Computed values

[DFT (PBEsol)] Bi2 Fe1 La1 O6 in R3, no. 146, Cd-for-Bi substitution (6-fold site), site fraction 1/6: net spin moment of the cell = 12 μB, largest spin moment on one atom = 3.706 μB
[r2SCAN meta-GGA] cadmium metagermanate in R-3c, no. 167, (11-20) surface plane, thickness t = 5.3 Å: ionization potential = 6.41 eV
[DFT (PBEsol)] Hf6ZrInN8 in I4/mmm: density of states within about 0.4 eV of the Fermi level = 0.302 states/eV per atom
[DFT-LDA] Janus SnSSe in P3m1, Cl substituting for S, 1 in 9 (remark: doubtful: it includes the strain energy of another functional's geometry): substitution energy = -0.58 eV
[DFT (PBE)] molybdenum monocarbide in P6_3/mmc, no. 194, (10-10) surface plane, thickness t = 10.1 Å: work function = 4.44 eV [measured: MoC (phase not stated): work function = 3.8 eV]
[r2SCANh] S4 Sn1 Zr1 in Imma, no. 74, Se-for-S substitution (next to 1 Sn and 2 Zr), site fraction 1/16: calculated widest gap near the Fermi level = 1.164 eV, calculated gap between filled and empty levels = 1.164 eV
[HSE06 hybrid DFT] In1 Sc1 Se3 in P3m1, no. 156: calculated smallest direct gap = 1.808 eV
[DFT (PBE)] Al1 Au2, (110) thin film, about 9 Å thick, with beryllium in place of the outermost aluminum: work function = 4.91 eV